First-principles data

According to r2SCAN+rVV10, H2 adsorbed on a full inhibitor layer of CF3COOH (bound by CF3COOH + OH* → C2O2F3* + H2O; 0.7 per nm²) on methylated amorphous SiO2 with 2.8 × 10¹⁴ Si-CH3/cm² and 1.4 × 10¹⁴ OH/cm² (SiOCH model) (surface cell area 1.45 nm²) (remark: this method missed its lab check on layers' densities and losses; one patch of a glass that a learned potential made; the slab may have a lower form) has a non-dissociative adsorption energy (negative if bound) of -0.08 eV.
At the r2SCAN+rVV10 level, TiCl4 adsorbed on a full inhibitor layer of butanethiol (bound by BuSH → C4H9S* + ½ H2; 5.7 per nm²) on bare Ru(0001) surface (surface cell area 1.57 nm²) (remark: not checked against measurements) shows a non-dissociative adsorption energy (negative if bound) of -0.66 eV.
According to rev-vdW-DF2//r2SCAN+rVV10, H2 adsorbed on bare W(110) surface (surface cell area 1.13 nm²) (remark: this method missed its lab check on desorption; the adsorbed molecule has a nearly broken bond) has a non-dissociative adsorption energy (negative if bound) of -0.42 eV.
At the ωB97M-V//r2SCAN+rVV10 level, Mo(CO)6 adsorbed on a full inhibitor layer of benzenethiol (bound by PhSH + NH2* → C6H5S* + NH3; 3.4 per nm²), less one molecule per cell, on amorphous Si3N4 surface with 4.3 NH2 nm⁻² and 4.3 NH nm⁻² (surface cell area 1.16 nm²) (remark: not checked against measurements; one patch of a glass that a learned potential made; the slab has a lower form) shows a non-dissociative adsorption energy (negative if bound) of -0.52 eV.
At the rev-vdW-DF2//r2SCAN+rVV10 level, dicarbonyl(cyclopentadienyl)(ethyl)ruthenium adsorbed on amorphous HfO2 with 6.7 OH per 100 Å² of surface (surface cell area 1.19 nm²) (remark: not checked against measurements; one patch of a glass that a learned potential made) shows a non-dissociative adsorption energy (negative if bound) of -0.86 eV.
According to optB88-vdW//r2SCAN+rVV10, WCl5 adsorbed on a full inhibitor layer of acetylacetone (enol) (bound by Hacac → C5H7O2* + ½ H2; 3.4 per nm²) on clean TiN(100) (surface cell area 1.78 nm²) (remark: not checked against measurements; the adsorbed precursor is ionized, so this holds only at about one per cell) has a non-dissociative adsorption energy (negative if bound) of -1.64 eV.
According to optB88-vdW//r2SCAN+rVV10, H2 adsorbed on a full inhibitor layer of methanethiol (bound by MeSH + OH* → CH3S* + H2O; 4.5 per nm²) on amorphous Al2O3 with 7.2 OH per 100 Å² of surface (surface cell area 1.11 nm²) (remark: r2SCAN+rVV10 missed its lab check on layers' densities and losses; one patch of a glass that a learned potential made; the slab has a lower form) has a non-dissociative adsorption energy (negative if bound) of -0.13 eV.